Computed values

With r2SCAN meta-GGA, we obtain for LiNa2N in #225 a total magnetic moment per atom of 0.00 Bohr magnetons per atom. Calculations on Sc3Mn4N8 in #166 with r2SCAN meta-GGA yield a total magnetic moment per atom of 0.73 Bohr magnetons per atom. Calculations on In2YN3 in #36 with r2SCAN meta-GGA yield a total magnetic moment per atom of 0.00 Bohr magnetons per atom. Calculations on TaNb3S2 in P4mm with r²SCAN+rVV10 yield a total magnetic moment per atom of 0.00 Bohr magnetons per atom. Calculations on ScTi4C4N in I4/m with r2SCAN meta-GGA yield a total magnetic moment per atom of 0.00 Bohr magnetons per atom. With r2SCAN meta-GGA, we obtain for Cs4CuO4 in P42/nmc a total magnetic moment per atom of 0.33 Bohr magnetons per atom. With r2SCAN meta-GGA, we obtain for TbAu4Cd3 in Im-3m (remark: 4f moments left out) a total magnetic moment per atom of 0.00 Bohr magnetons per atom. Calculations on LaIr3Si2 in Cccm with r2SCAN meta-GGA yield a total magnetic moment per atom of 0.00 Bohr magnetons per atom.